Calculated properties

r²SCAN predicts that Pd6HoNaO8 (space group Pm-3) has an avg. Bader vol. (Na) of 7.9 Å³, an avg. Bader vol. (Ho) of 12.2 Å³, an avg. Bader vol. (Pd) of 14.5 Å³ and an avg. Bader vol. (O) of 10.3 Å³.